- m-ZrO<sub>2</sub>, complex of a F-for-O substitution and a Cl-for-O substitution (F<sub>O</sub>–Cl<sub>O</sub>), charge +2, on the O site with 3 Zr at 2.05 to 2.16 Å, atom: Zr with 5 O at 2.01 to 2.27 Å, 1 F at 2.43 Å and 1 Cl at 2.44 Å, 2.4 Å from the defect: PBEsol ΔSCF on r²SCAN geometries (remark: such values missed their lab check, which had only other elements) Zr 3d core-level shift relative to the perfect crystal 0.48 eV